Calculated properties

bare Cu(100) following iodine adsorption, 7.9 × 10¹⁴ cm⁻² I added, reaction 1/2 I2(g) → I(surface), A = 1.01 nm² per surface cell | rev-vdW-DF2//r2SCAN+rVV10 (remark: r2SCAN+rVV10 missed its lab check; a rebuilt layer, which a real surface needn't reach) | mean ΔE_rxn from zero up to this coverage -1.44 eV | incremental reaction energy, averaged from 3.9 per nm² up to this coverage -0.93 eV
chlorine-modified amorphous HfO2 (bare starting surface, 0.8 substitutions/nm², each replacing one O with 2 Cl), reaction O(surface) + 2 HCl(g) → 2 Cl(surface) + H2O(g), A = 1.20 nm² per surface cell | r2SCAN+rVV10 (remark: not checked against measurements; one patch of a glass that a learned potential made) | mean ΔE_rxn from zero up to this coverage -2.87 eV
Si0.5Ge0.5(100)-(2×1), with one H on each dimer atom, after replacing 0.8 H per nm² by Br, reaction H(surface) + HBr(g) → Br(surface) + H2(g), 1.23 nm² cell | rev-vdW-DF2//r2SCAN+rVV10 (remark: r2SCAN+rVV10 missed its lab check on metals; one random arrangement of the alloy) | mean ΔE_rxn from zero up to this coverage -0.92 eV
bare Al(111) following oxygen adsorption, 29.0 × 10¹⁴ cm⁻² O added, reaction H2O(g) → O(surface) + H2(g), A = 0.83 nm² per surface cell | rev-vdW-DF2//r2SCAN+rVV10 (remark: r2SCAN+rVV10 missed its lab check; a rebuilt layer, which a real surface needn't reach) | mean ΔE_rxn from zero up to this coverage -2.63 eV
wurtzite ZnO(0001), hydroxylated (5.6 bridging OH nm⁻²), after HCl uptake of 1.8 nm⁻², reaction HCl(g) → HCl(surface, split or whole), A = 1.08 nm² per surface cell | HSE06//r2SCAN+rVV10 (remark: not checked against measurements; a rebuilt layer, which a real surface needn't reach; the polar slab has an unscreened field) | mean ΔE_rxn from zero up to this coverage -2.21 eV | incremental reaction energy, averaged from 0.9 per nm² up to this coverage -2.13 eV
NiAl(110) slab, initially bare, with F surface coverage of 8.7 atoms per square nanometre, reaction 1/2 F2(g) → F(surface), A = 0.92 nm² per surface cell | RPBE//r2SCAN+rVV10 (remark: r2SCAN+rVV10 missed its lab check; a rebuilt layer, which a real surface needn't reach) | mean ΔE_rxn from zero up to this coverage -3.81 eV | incremental reaction energy, averaged from 4.3 per nm² up to this coverage -4.03 eV
AlN(10-10) slab, initially bare, with H surface coverage of 8.6 atoms per square nanometre, reaction H(g) → H(surface), A = 0.93 nm² per surface cell | HSE06//r2SCAN+rVV10 (remark: not checked against measurements) | mean ΔE_rxn from zero up to this coverage -3.16 eV
Si(111) with a full top-site H termination (one H per top Si atom) after adsorbing 3.5 HCl per nm², reaction HCl(g) → HCl(surface, split or whole), A = 1.15 nm² per surface cell | (RPA+rSE)@PBEsol//r2SCAN+rVV10 (remark: r2SCAN+rVV10 missed its lab check on metals; a rebuilt layer, which a real surface needn't reach) | mean ΔE_rxn from zero up to this coverage -0.72 eV